Crystal & Symmetry & System & Theory & Remark & E_surf [J/m²] \\
\hline
SrPdSb & P63/mmc & (11-20) surface, 4.5 Å film & HISS & doubtful: it includes the strain energy of another functional's geometry & 0.87 \\